DFT results

vdW-DF-cx run on HfNi6Ge6 (P6/mmm), (10-11) surface, 7.6 Å film finished: work function = 4.6 eV
r2SCAN meta-GGA run on Pd2CuIn (I4/mmm), (100) surface, 10.1 Å film (remark: doubtful) finished: work function = 4.5 eV